{"compound": "scheelite-type SrCrO4", "system": "strontium-site vacancy", "method": "DFT-HSE06", "(0/2-) level relative to the valence band maximum [eV]": 1.48, "(0/2-) level's depth below the conduction band minimum [eV]": 2.37}